Calculations on randomly distributed Nb_Ir substitutional defects in iridium (Fm-3m) (12.0 per 100 lattice sites) with LDA on PBEsol geometries yield a g(EF), electronic density of states per atom at the Fermi level of 0.82 states/(eV atom).